wurtzite AlN, N_i center, charge 0, spin 1/2, about Cs symmetry, nucleus: Al with 4 N at 1.83 to 1.88 Å, 1.83 Å from the atom with the most spin | DD-PBE0 on HSE06 geometries (remark: the isotropic part lacks core polarization) | a_iso(²⁷Al): -23.7 MHz | axial part b of the aluminum-27 hyperfine interaction (A∥ = A_iso + 2b): 0.60 MHz
sapphire (Al2O3), V_O center, charge -1, spin 1/2, about C1 symmetry, nucleus: Al with 5 O at 1.89 to 2.04 Å, with the most spin | PBEsol on HSE06 geometries (remark: this charge is never the stable one; the isotropic part lacks core polarization) | a_iso(²⁷Al): 718 MHz | axial part b of the aluminum-27 hyperfine interaction (A∥ = A_iso + 2b): 19.3 MHz